Q: What does r²SCAN+D3(BJ) give for trigonal Al1 B3 N2 P2 (P3m1, #156) ((0001) in-plane biaxial strain of +2.4%) (remark: doubtful)?
A: The E_strain is 17.66 meV atom⁻¹.

Task: estimate the r²SCAN+D3(BJ) result for a sheet of Ga4SeS3 (-0.8% uniaxial strain in its plane, at right angles to a shortest lattice vector).
Answer: CBM effective mass 0.30 m₀

Q: What does GGA-PBE give for a sheet of S3 Sb4 Se3 (remark: doubtful)?
A: The CBM depth below vacuum is 4.5 eV.

Q: What does HSE06@PBE give for a sheet of Ge1 Se1 Sn1 Te1 (uniaxial Δa/a0 = -0.8%, with a the shortest lattice vector) (remark: doubtful)?
A: The ionization potential is 4.0 eV.

Q: What does GGA-PBEsol give for tetragonal Hf1 O6 Pb2 Ti1 (P4mm, #99) ((110) in-plane biaxial strain of +0.8%)?
A: The volume per atom is 13 Å³ per atom.

Task: estimate the HSE06@PBE result for a sheet of tungsten ditelluride (+3% equibiaxial in-plane strain).
Answer: computed band gap 1.3 eV

Task: estimate the revPBE+D3(BJ) result for SiS2 (P21/c) (+1% biaxial strain in the (100) plane).
Answer: lowest optical-branch frequency at the BZ center (negative for an imaginary mode) 91.12 cm^-1

Task: estimate the GGA-PBE result for Ge2Al2S5 (P-3m1) (remark: doubtful: it includes the strain energy of another functional's geometry).
Answer: ΔEf -0.6 eV/atom

Task: estimate the MACE-MPA-0 (machine-learned potential) result for rhombohedral Ge1 Mg2 O6 Sn1 (R3, #146) ((0001) in-plane biaxial strain of +1%).
Answer: volume per atom 11 Å³ per atom

Q: What does GGA-PBEsol give for cubic Hg1 Pd2 Sc1 (Fm-3m, #225) (remark: doubtful)?
A: The mean magnitude of the group velocity on the Fermi surface is 6.001 10⁵ m/s.

Task: estimate the PET-OMat-S (machine-learned potential) result for VAl (P-6m2) (+4.5% biaxial strain in the (0001) plane).
Answer: volume per atom 16 Å³ per atom

Task: estimate the MS2 result for M'-YTaO4 (P2/c) (remark: doubtful: it includes the strain energy of another functional's geometry).
Answer: relative total energy (P-4m2 phase taken as zero) -225.9 meV atom⁻¹

Q: What does GGA-PBE give for cubic Al4 Pr1 Y1 (F-43m, #216) ((001) in-plane biaxial strain of -2%) (remark: doubtful: the cells may be in different spin or electronic states, so their differences needn't come from the stated change)?
A: The magnetic moment per atom is 0.4 μB per atom.

Q: What does LDA give for ottemannite tin sesquisulfide (remark: doubtful)?
A: The CBM effective mass is 0.53 m₀.

Q: What does rSCAN give for C40 vanadium disilicide (P6_422, #181)?
A: The mean density of states in a window of roughly ±0.2 eV centred on EF is 0.541 states/eV per atom.

Q: What does PBE0@PBE give for monoclinic Al1 B1 P2 (Pm, #6) (+1% axial strain along [001] at fixed cross-section)?
A: The computed lowest direct band-gap energy E_dir is 1.979 eV.

Q: What does PET-OMAD-S (machine-learned potential) give for tetragonal Cd4 Mg1 S4 Se1 (I-4m2, #119)?
A: The compression modulus is 57 GPa.

Task: estimate the LDA result for tetragonal In1 K1 Te2 (I4/mcm, #140) (cell parameters taken from TlInTe2).
Answer: CBM effective mass 0.22 m₀

Task: estimate the r²SCAN+rVV10 result for hexagonal Ga1 In1 Se2 (P6_3mc, #186).
Answer: CBM effective mass 0.12 m₀

Q: What does PBE+U give for Cs3K3FeO4 (P63mc)?
A: The highest spin moment of any atom is 4.140 μB.

Q: What does LDA give for SnCuO2 (P4/nmm)?
A: The mean density of states in a window of roughly ±0.2 eV centred on EF is 0.382 states/eV per atom.

Q: What does GGA-PBE give for orthorhombic As1 Nb1 P1 Ta1 (Imm2, #44) ((001) in-plane biaxial strain of -2%)?
A: The mean density of states in a window of roughly ±0.2 eV centred on EF is 0.165 states/eV per atom, the E_strain is 14.70 meV atom⁻¹ and the average in-plane stress (tensile positive) is -6.974 GPa.

Q: What does BLYP give for wurtzite aluminum phosphide (P6_3mc, #186) (-2% axial strain in the [1-100] direction)?
A: The lowest optical-branch frequency at the BZ center (negative for an imaginary mode) is 112.8 cm^-1.

Q: What does WC give for cubic thallium iodide (Fm-3m, #225) ((001) in-plane biaxial strain of +0.5%)?
A: The E_strain is 0.388 meV atom⁻¹ and the average in-plane stress (tensile positive) is 0.294 GPa.

Q: What does GGA-PBE give for trigonal Ge2 Pb1 Si1 (P3m1, #156)?
A: The volume per atom is 28 Å³ per atom.

Task: estimate the GGA-PBE result for Li4SnSiAs4 (Amm2).
Answer: computed band gap 0.0 eV

Task: estimate the HSE06@PBE result for alpha-gallium nitride ((11-20) biaxial strain, ε∥ = +3%, ε⊥ = 0).
Answer: computed lowest direct band-gap energy E_dir 2.570 eV
When unstrained GaN (P63mc) is measured, the band gap is 3.36 eV (300 K, direct).

Q: What does LDA give for fcc palladium?
A: The c44 is 83.23 GPa.
In experiments on it, the C44 is 72 GPa (single crystal).

Q: What does PBE+D3(BJ) give for Janus PtSSe (P3m1, #156) ((0001) in-plane biaxial strain of +0.8%)?
A: The ε⊥ (normal to the (0001) plane) is -1.120 %.

Task: estimate the GW (G0W0 from PBE) result for orthorhombic Ge1 O4 Si1 (Cmmm, #65).
Answer: computed band gap 5.2 eV

Task: estimate the rev-vdW-DF2 result for ZrTiGe2 (R-3m) (-1.6% uniaxial strain along [0001]).
Answer: mean density of states in a window of roughly ±0.2 eV centred on EF 0.256 states/eV per atom, E_strain 0.431 meV atom⁻¹ and σ (uniaxial, tension positive) -0.588 GPa

Task: estimate the GGA-PBEsol result for orthorhombic As2 Rb2 Sn1 (Ibam, #72) (cell parameters taken from Cs2SnAs2).
Answer: directionally averaged hole effective mass (harmonic mean) 1.188 m₀